Calculated properties

Calculations on SnPb3O8 in No. 6 with OFR2 (remark: doubtful: it includes the strain energy of another functional's geometry) yield an energy of mixing from PbO2 and SnO2 in the Pnma structure of 9.838 meV/atom.